DFT results

We ran HSE06 on Mn2CoMg (F-43m, No. 216) (remark: doubtful) and found that its magnetic moment per atom is 0.2 μB per atom.

When Ti3Pd2PtIn3 (P-62m, No. 189) (+3.6% uniaxial strain along [0001], other dimensions held) is calculated with HSE06, the magnetic moment per atom is 0.3 μB per atom.